Within r2SCAN meta-GGA, a Ga atom (with a share of the trapped electrons; neighbours O at 1.85, 1.93 and 1.97 Å; nearest metal Zn at 2.42 Å; 1.53 Å from the defect) at an O vacancy (charge 0; the missing O was bonded to 1 Ga and 3 Zn; nearest metals Ga at 1.5 Å, Zn at 1.5 Å, Zn at 2.6 Å, Zn at 2.7 Å and Ga at 3.6 Å) in InGaZnO$_4$ with an amorphous structure (remark: a learned potential made the glass) is found to have a gain ΔN$_s$ in sphere-integrated s-state occupation, referenced to the same atom in the defect-free system of 0.11.